Calculated properties

| crystal | system | functional | result |
|---|---|---|---|
| TS2 for cleavage of the Al–N bond of the AlN model cluster AlCl2(H2O)-NH2 by HBr in water | 3 further explicit waters, etchant at 1 mol/L, its parts already together, a path on which the metal first binds the new group; at this point: Al-N breaks and H transfer | B3LYP-D4/C-PCM | Al–N_LG distance (LG: leaving group) 2.875 angstrom; imaginary-mode frequency ν$_i$ (magnitude) 184 cm^-1 |
| INT1 of Br2 oxidation of the Al-N bond in the AlN cluster model AlCl2(H2O)-NH2 in water | 3 further explicit waters, etchant at 1 mol/L, multistep oxidation; at this point: with the bond whole and no new group other than water on the metal | B3LYP-D4/C-PCM | Al–N_LG distance (LG: leaving group) 2.020 angstrom |